Calculated properties

[DFT-LDA] Th2S3-type dititanium trioxide, (001) facet, 16.4 Å thick layer (remark: doubtful: it includes the strain energy of another functional's geometry): γ_surf = 2.33 J/m²
[PET-MAD-S 1.6+D3(BJ) (machine-learned potential)] Bi3SbS3Te3 [Pm]: cell volume per atom = 29.7 Å³ per atom